Simulation summary

| Compound | Space group | Theory | Mean atomic volume [Å³/atom] |
|---|---|---|---|
| HfTiO4 | I41md | GGA-PBEsol | 11.3 |